According to HSE06-D3(BJ)//r2SCAN+rVV10, the reaction O-H* + HfCl4 → O-HfCl3* + HCl at a full inhibitor layer of acetylacetone (enol) (bound by Hacac + OH* → C5H7O2* + H2O; 3.1 per nm²), less one molecule per cell, on a-Ta<sub>2</sub>O<sub>5</sub> (4.7 OH/nm²) (surface cell area 1.27 nm²) (remark: not checked against measurements; one patch of a glass that a learned potential made; the slab has a lower form) has a reaction energy (from the separated reactants to the adsorbed products) of -2.00 eV and a reaction energy (from the separated reactants to the separated products) of -1.63 eV.

At the r2SCAN+rVV10 level, the reaction MoCl5 → MoCl4* + Cl* at a full inhibitor layer of pyridine (bound by pyridine → C5H4N* + ½ H2; 4.6 per nm²), less one molecule per cell, on bare molybdenum(110) (surface cell area 1.54 nm²) (remark: not checked against measurements) shows a reaction energy (from the separated reactants to the adsorbed products) of -3.24 eV.

At the r2SCAN+rVV10//rev-vdW-DF2 level, the reaction dmap* + H2O* → Hdmap* + OH* on Cu(111) (Hdmap: 1-dimethylamino-2-propanol, dmap: 1-dimethylamino-2-propoxide) (remark: not checked against measurements) shows a reaction energy (each species adsorbed separately) of 0.36 eV.

At the HSE06-D3(BJ)//r2SCAN+rVV10 with a CCSD(T) cluster correction level, the reaction O-H* + MoCl5 → O-MoCl4* + HCl on OH-passivated 4H-SiC(0001) (one Si–OH bond per topmost Si) (surface cell area 0.98 nm²) (remark: not checked against measurements; on the hexagonally stacked one of this polytype's two terraces) shows a reaction energy (from the separated reactants to the adsorbed products) of -0.84 eV, a reaction energy (from the separated reactants to the separated products) of -0.53 eV and a desorption energy of the gaseous product of 0.30 eV.

According to RPBE//rev-vdW-DF2, the elementary step AlHCl* + * → AlH* + Cl* on RuAl(100) with Al termination (remark: this method puts whole depositions too far uphill) has a reaction energy (each species adsorbed separately) of 0.04 eV.

According to rev-vdW-DF2, splitting of chemisorbed SiBr<sub>2</sub>Cl into adsorbed SiBr<sub>2</sub> and a chlorine adatom on Si-terminated WSi<sub>2</sub>(112) with the tetragonal structure (remark: not checked against measurements) has a reaction energy (each species adsorbed separately) of -0.45 eV.

At the r2SCAN+rVV10 level, the reaction Mg(C5H5)2(g) + NH2* → NH(MgC5H5)* + C5H6(g) (exchange with a surface group; the two bonds swap partners) at a surface Ga atom on otherwise clean Al0.25Ga0.75N(10-10) (a neighbouring N bears H, 1.29 nm² cell) (remark: not checked against measurements; one random arrangement of the alloy) shows a reaction energy (from the separated reactants to the separated products) of -1.73 eV, a reaction energy (from the separated reactants to the adsorbed products, before desorption) of -2.35 eV and a desorption energy of the gaseous product of 0.63 eV.

At the r2SCAN on r2SCAN+rVV10 geometries level, the reaction Si-N + H2 → Si-H + H-N of one molecule with one Si-N bond in hydrogenated amorphous silicon carbonitride (SiCN:H) with 39% H (modelled as Si36N22C28H54) (at one 1.73 Å bond picked as typical, with the attacked Si bonded to 2 N and 2 C, and the leaving N to 1 H and 2 Si at angles of 121° and 123° to the bond) (remark: the same calculation in r2SCAN+rVV10 missed its lab check on reaction energies; the glass is a bond-switching model) shows a reaction energy (from the free gas and the empty glass, negative if favourable) of 1.26 eV.

At the r2SCAN+rVV10//rev-vdW-DF2 level, the surface reaction CH<sub>2</sub>C(O)CHC(CH<sub>2</sub>)O_ads → CH<sub>2</sub>C(O)CHC(CH)O_ads + H_ads on Rh(111) with 4.0 × 10¹⁴ cm⁻² of preadsorbed N (supercell area of 1.01 nm²) (remark: not checked against measurements; the slab's lower magnetic state isn't used) shows a reaction energy (each species adsorbed separately) of 0.98 eV.

According to rev-vdW-DF2//r2SCAN+rVV10, the reaction O-H* + SiH3Cl → O-SiH2Cl* + H2 on a-SiO<sub>2</sub> (4.1 OH/nm²) (surface cell area 1.45 nm²) (remark: not checked against measurements; one patch of a glass that a learned potential made; the slab has a lower form) has a reaction energy (from the separated reactants to the adsorbed products) of -0.88 eV, a reaction energy (from the separated reactants to the separated products) of -0.83 eV, a reaction energy (from the separated reactants to the separated products, with the surface annealed) of -1.05 eV and a desorption energy of the gaseous product of 0.05 eV.

At the r2SCAN+rVV10//rev-vdW-DF2 level, the dissociation step *CH<sub>3</sub>NC(CH<sub>3</sub>)(O)NCH<sub>3</sub> → *CH<sub>3</sub>NC(CH<sub>3</sub>)O + *CH<sub>3</sub>N on the (10-15) facet of Ru (remark: not checked against measurements) shows a reaction energy (each species adsorbed separately) of -1.34 eV.

According to rev-vdW-DF2//r2SCAN+rVV10, the reaction N-H* + RuCp2 → N-Ru(C5H5)* + CpH (RuCp2 = bis(cyclopentadienyl)ruthenium) on (3 NH<sub>2</sub> + 1 NH<sub>3</sub>) per 4 top Al atoms on AlN(0001) (surface cell area 1.00 nm²) (remark: not checked against measurements; the gaseous product is hardly bound there; the polar slab has an unscreened field) has a reaction energy (from the separated reactants to the adsorbed products) of 3.02 eV.

According to RPBE//rev-vdW-DF2, the elementary step CCN* + * → C2* + N* on Mo<sub>3</sub>Si(110) with Si termination (remark: not checked against measurements) has a reaction energy (each species adsorbed separately) of 0.16 eV.

At the r2SCAN on r2SCAN+rVV10 geometries level, the reaction Si-N + NH3 → Si-NH2 + H-N of one molecule with one Si-N bond in amorphous SiOCN containing 11 atomic percent hydrogen (modeled as Si<sub>40</sub>O<sub>40</sub>N<sub>18</sub>C<sub>10</sub>H<sub>14</sub>) (single representative site, d(Si–N) = 1.77 Å, attacked Si coordination: 1 O + 3 N, leaving N coordination: 3 Si, ∠Si–N–Si = 119° and 122° to the breaking bond) (remark: the same calculation in r2SCAN+rVV10 missed its lab check on reaction energies; the glass is a bond-switching model) shows a reaction energy (from the free gas and the empty glass, negative if favourable) of 1.50 eV.

According to rev-vdW-DF2 on r2SCAN+rVV10 geometries, the reaction Si-C + HF → Si-F + H-C of one molecule with one Si-C bond in hydrogenated amorphous silicon carbon nitride (SiCN:H) with 21 at.% H (model composition Si<sub>46</sub>N<sub>32</sub>C<sub>26</sub>H<sub>28</sub>) (site-averaged over 3 representative bonds) (remark: the same calculation in r2SCAN+rVV10 missed its lab check on reaction energies; the glass is a bond-switching model; this glass's gap and easiest reactions may be those of defects; many such bonds gave no path) has a reaction energy (from the free gas and the empty glass, negative if favourable) of 0.29 eV.

According to r2SCAN+rVV10//rev-vdW-DF2, the reaction SiCl3OCH3* → CH3O* + SiCl3* on Si-terminated TaSi2(10-12) (remark: not checked against measurements) has a reaction energy (each species adsorbed separately) of -0.78 eV.